Simulation summary

Ni8PtSi3 in P1 (pair in the far arrangement) was studied in PBEsol, where its electronic density of states near the Fermi level (within about 0.4 eV) equals 0.705 states/eV per atom.